DFT results

LAK on r²SCAN geometries gives an O atom (bonded to 2 In and 1 Ga; 3.26 Å from the defect) at an O vacancy (charge 0; the missing O was bonded to 2 In, 1 Ga and 1 Zn; nearest metals In at 1.7 Å, Zn at 1.9 Å, Ga at 2.1 Å, In at 2.7 Å and Zn at 3.7 Å) in a-InGaZnO (In:Ga:Zn = 2:1:3) (remark: such values missed their lab check; a learned potential made the glass) a quadrupole coupling C_Q of ¹⁷O of 5.10 MHz.

LAK on r²SCAN geometries predicts that an O atom (bonded to 2 In and 2 Zn; to 2 In and 1 Zn without the defect; 3.00 Å from the defect) at an O vacancy holding two H (charge +2; as one H on metal and a hydroxyl; the missing O was bonded to 1 In, 1 Ga and 1 Zn; nearest metals Ga at 1.7 Å, In at 2.3 Å, Zn at 2.4 Å, In at 3.3 Å and Zn at 3.4 Å) in a-InGaZnO (In:Ga:Zn = 2:1:2) (remark: such values missed their lab check; a learned potential made the glass; the sign means little, as η is near 1) has a quadrupole coupling C_Q of ¹⁷O of -1.84 MHz.

r2SCAN gives an O atom (bonded to 2 In and 2 Ga; 2.39 Å from the defect) at interstitial H (charge -1; as H on metal; nearest metals In at 1.8 Å, In at 1.9 Å, Zn at 3.0 Å, In at 3.2 Å and Ga at 3.2 Å) in amorphous In-Ga-Zn oxide (In:Ga:Zn = 3:2:1) (remark: such values missed their lab check; a learned potential made the glass; usually not the lowest form at this charge; includes a lasting rearrangement of the glass) a quadrupole coupling C_Q of ¹⁷O of -2.51 MHz and a field-gradient asymmetry η of 0.88.

LAK on r²SCAN geometries gives an O atom (bonded to 2 In and 2 Zn; 2.80 Å from the defect) at an O vacancy (charge 0; the missing O was bonded to 2 In, 1 Ga and 1 Zn; nearest metals In at 1.7 Å, In at 1.9 Å, Zn at 2.6 Å, Ga at 3.2 Å and Ga at 3.3 Å) in a-InGaZnO (In:Ga:Zn = 5:1:3) (remark: such values missed their lab check; a learned potential made the glass) a quadrupole coupling C_Q of ¹⁷O of 2.74 MHz.

HSE06 on r²SCAN geometries predicts that an O atom (bonded to 3 Ga; 4.00 Å from the defect) at interstitial H (charge +1; as a hydroxyl; nearest metals Zn at 2.3 Å, Zn at 2.4 Å, Zn at 2.4 Å, Zn at 2.6 Å and Ga at 3.6 Å) in amorphous Ga-Zn-O with Ga:Zn = 1:1 (remark: such values missed their lab check; a learned potential made the glass) has a quadrupole coupling C_Q of ¹⁷O of 5.00 MHz.

r²SCAN with semicore states gives an O atom (bonded to 3 Ga at 1.85 to 1.86 Å) in a-InGaZnO (In:Ga:Zn = 1:4:1) (no defects, quench #6) (remark: such values missed their lab check; a learned potential made the glass) a quadrupole coupling C_Q of ¹⁷O of 5.10 MHz.

LAK on r²SCAN geometries gives an O atom (bonded to 2 Ga and 1 Zn; 3.33 Å from the defect) at interstitial H (charge -1; as H on metal; nearest metals Ga at 1.6 Å, Ga at 2.5 Å, Zn at 2.6 Å, Ga at 2.9 Å and Ga at 3.1 Å) in amorphous Ga-Zn-O with Ga:Zn = 2:1 (remark: such values missed their lab check; a learned potential made the glass; usually not the lowest form at this charge) a quadrupole coupling C_Q of ¹⁷O of 5.44 MHz.

HSE06 on r²SCAN geometries predicts that an O atom (bonded to 1 In and 2 Ga; to 2 In and 2 Ga without the defect; 3.05 Å from the defect) at an O vacancy holding one H (charge +1; as H on metal; the missing O was bonded to 2 In and 1 Ga; nearest metals Ga at 1.8 Å, In at 2.1 Å, In at 2.6 Å, In at 3.2 Å and In at 3.7 Å) in a-InGaZnO (In:Ga:Zn = 3:1:1) (remark: such values missed their lab check; a learned potential made the glass) has a quadrupole coupling C_Q of ¹⁷O of 5.13 MHz.

LAK on r²SCAN geometries gives an O atom (bonded to 2 Ga and 1 Zn; to 2 Ga and 2 Zn without the defect; 3.16 Å from the defect) at an O vacancy with one H 2.5 Å away (charge -1; as H on metal; the missing O was bonded to 1 Ga and 2 Zn; the metals nearest to the vacant site are Zn at 1.3 Å, Ga at 1.7 Å, Ga at 2.8 Å, Zn at 2.9 Å and Zn at 3.4 Å) in amorphous In-Ga-Zn oxide (In:Ga:Zn = 1:3:6) (remark: such values missed their lab check; a learned potential made the glass; metals trap two of the electrons, and in HSE06 such forms are almost never as stable as charge +1) a quadrupole coupling C_Q of ¹⁷O of 3.21 MHz.

r²SCAN with semicore states gives an O atom (bonded to 2 In and 2 Ga at 1.88 to 2.27 Å) in amorphous In-Ga-O with In:Ga = 1:2 (no defects, quench #4) (remark: such values missed their lab check; a learned potential made the glass) a quadrupole coupling C_Q of ¹⁷O of 1.74 MHz.

HSE06 on r²SCAN geometries predicts that an O atom (neighbours Zn at 2.02 Å (which has 5 O), In at 2.11 Å (5 O), In at 2.19 Å (5 O), In at 2.21 Å (5 O); 2.55 Å from the defect) at an O vacancy holding two H (charge 0; as two H on metals; the missing O was bonded to 4 In; nearest metals In at 2.1 Å, In at 2.2 Å, In at 2.5 Å, In at 2.5 Å and Ga at 3.6 Å) in a-InGaZnO (In:Ga:Zn = 3:1:2) (remark: such values missed their lab check; a learned potential made the glass) has a quadrupole coupling C_Q of ¹⁷O of 3.05 MHz and a field-gradient asymmetry η of 0.76.

LAK on r²SCAN geometries predicts that an O atom (bonded to 1 Ga and 3 Zn at 1.88 to 2.40 Å) in a-InGaZnO (In:Ga:Zn = 1:1:4) (no defects, quench #5) (remark: such values missed their lab check; a learned potential made the glass) has a quadrupole coupling C_Q of ¹⁷O of 3.36 MHz.